HSE06 run on chalcopyrite BeSiAs2 finished: calculated direct band gap = 1.698 eV
LDA run on SnAgKCl6 (space group P312) finished: Hill shear modulus = 4.95 GPa, E_Hill = 13.76 GPa, single-crystal elastic constant C11 = 39.60 GPa, single-crystal elastic constant C12 = 29.51 GPa, single-crystal elastic constant C13 = 15.05 GPa
AM05+SOC run on PdTaTiHf (space group P4mm) (remark: doubtful: it includes the strain energy of another functional's geometry) finished: formation energy = -0.32 eV per atom
r2SCAN run on Ba2Y2O5 (space group C2/m) finished: static dielectric constant = 16.6
HSE06 run on Ga2ZnSe2S2 (space group C2) finished: calculated energy band gap = 2.49 eV
MS-B86bl run on MnTa2 (space group P2_1/m) finished: electronic density of states near the Fermi level (within about 0.2 eV) = 0.820 states/eV per atom
PBEsol run on AgPd2Sr2 (space group Immm), [010]–[100] shear strain: +2.25% finished: lowest optical phonon frequency at Γ (imaginary shown as negative) = 71.25 cm⁻¹
WC run on CdAs2 (space group I4122) finished: calculated energy band gap = 0.15 eV [measured: band gap 1.0 eV (tetragonal)]
PET-MAD-S 1.6 (machine-learned potential) run on Mo9V2Ti (space group Immm) finished: polycrystalline transverse sound velocity = 3.043 km s⁻¹, elastic Debye temperature θ_D = 407.8 K
PBEsol run on Pb2SnCa3Te6 (space group C2/m) finished: reciprocal of the direction-averaged inverse hole effective mass = 0.098 m_e, Hill shear modulus = 24.42 GPa, E_Hill = 61.70 GPa, highest Gamma-point phonon wavenumber of the calculated cell = 160.8 cm⁻¹, mixing enthalpy with respect to P4/mmm CaSnTe2 and P4/mmm CaPbTe2 = 0.233 meV per atom, polycrystalline Poisson's ratio ν (Hill average) = 0.263
PET-MAD-S 1.6 (machine-learned potential) run on Pd2Zn3 (space group R-3m) finished: K_0 = 118 GPa
HSEsol run on AlIn2N3 (space group P-3m1), (0001) in-plane biaxial strain of +0.8% finished: calculated direct band gap = 2.180 eV
MACE-MPA-0 (machine-learned potential) run on CuScMg (space group Cmcm) (remark: without LO-TO splitting) finished: highest Γ-point phonon frequency = 288 cm⁻¹
r2SCAN run on Zr2P2TeSe (space group Imm2) finished: lowest optical phonon frequency at Γ (imaginary shown as negative) = 107.7 cm⁻¹
HSE06 run on tetragonal silver indium sulfide, [100]–[001] shear strain: +4.5% finished: calculated energy band gap = 1.50 eV [measured: unstrained AgInS2 (chalcopyrite, I-42d): band gap 1.9 eV (298 K, low-temperature form)]
AM05 run on Cd3STe2 (space group Imm2), (001) in-plane biaxial strain of -2% finished: volume per atom = 30.3 Å³/atom